DFT results

With r²SCAN, for the best-conducting or the mean polarisation, we obtain for Ca<sub>2</sub>GeAsN<sub>2</sub> in #99 (wavelength: 633, thickness: 20) an energy of the lowest-lying plasmon mode for the most conducting or the mean polarization of 12.38 eV and an interband onset energy (interband ε₂ = 1, best-conducting or average polarisation) of 0.67 eV.

Calculations on In4Sn in R-3m with r²SCAN+rVV10, for the best-conducting or the mean polarisation yield an energy of the lowest-lying plasmon mode for the most conducting or the mean polarization of 11.57 eV.

With PBE, for the best-conducting or the mean polarisation, we obtain for Y<sub>2</sub>RuH<sub>2</sub> in #139 (wavelength: 633, thickness: 10) an energy of the lowest-lying plasmon mode for the most conducting or the mean polarization of 10.36 eV.

Calculations on MgPt2Al2 in P-3m1 (wavelength: 633, thickness: 10) with PBE, for the best-conducting or the mean polarisation yield an energy of the lowest-lying plasmon mode for the most conducting or the mean polarization of 15.91 eV.

Calculations on PtSbTe in #198 with r²SCAN+rVV10, for the best-conducting or the mean polarisation (remark: above a zero of ε1 at 1.33 eV that is too damped to count) yield an energy of the lowest-lying plasmon mode for the most conducting or the mean polarization of 18.56 eV.

Calculations on 1T-palladium ditelluride with r²SCAN, for the best-conducting or the mean polarisation yield an energy of the lowest-lying plasmon mode for the most conducting or the mean polarization of 18.61 eV.

Calculations on SrMg2In in Cmcm with r²SCAN, for the best-conducting or the mean polarisation yield an energy of the lowest-lying plasmon mode for the most conducting or the mean polarization of 10.50 eV.

With r²SCAN, for the best-conducting or the mean polarisation, we obtain for Zr<sub>2</sub>Ag<sub>2</sub>Tl in #139 (remark: above a zero of ε1 at 1.89 eV that is too damped to count) an energy of the lowest-lying plasmon mode for the most conducting or the mean polarization of 11.59 eV.

With r²SCAN+rVV10, for the best-conducting or the mean polarisation, we obtain for Ca<sub>6</sub>Tl<sub>5</sub>F<sub>2</sub> in #139 (wavelength: 633, thickness: 10) an energy of the lowest-lying plasmon mode for the most conducting or the mean polarization of 7.02 eV.

With r²SCAN, for the best-conducting or the mean polarisation, we obtain for Y<sub>4</sub>NbTe<sub>5</sub> in #87 (wavelength: 633, thickness: 10) (remark: above a zero of ε1 at 2.41 eV that is too damped to count) an energy of the lowest-lying plasmon mode for the most conducting or the mean polarization of 16.40 eV.

Calculations on PdBe<sub>5</sub> in #216 (wavelength: 633, thickness: 10) with r²SCAN, for the best-conducting or the mean polarisation (remark: above a zero of ε1 at 0.57 eV that is too damped to count) yield an energy of the lowest-lying plasmon mode for the most conducting or the mean polarization of 19.39 eV.

Calculations on MgIn<sub>2</sub> in #139 (wavelength: 633, thickness: 10) with PBEsol, for the best-conducting or the mean polarisation yield an energy of the lowest-lying plasmon mode for the most conducting or the mean polarization of 10.99 eV.

Calculations on BaNb<sub>4</sub>O<sub>6</sub> in #123 with r²SCAN+rVV10, for the best-conducting or the mean polarisation yield an energy of the lowest-lying plasmon mode for the most conducting or the mean polarization of 13.46 eV.

With PBEsol, for the best-conducting or the mean polarisation, we obtain for ThAsSe in #129 (wavelength: 555, thickness: 200) (remark: above a zero of ε1 at 1.83 eV that is too damped to count) an energy of the lowest-lying plasmon mode for the most conducting or the mean polarization of 17.04 eV.

With r²SCAN, for the best-conducting or the mean polarisation, we obtain for AgTeS in #198 an energy of the lowest-lying plasmon mode for the most conducting or the mean polarization of 17.64 eV.

With r²SCAN, for the best-conducting or the mean polarisation, we obtain for Sr<sub>3</sub>In in #225 (remark: above a zero of ε1 at 0.46 eV that is too damped to count) an energy of the lowest-lying plasmon mode for the most conducting or the mean polarization of 5.40 eV.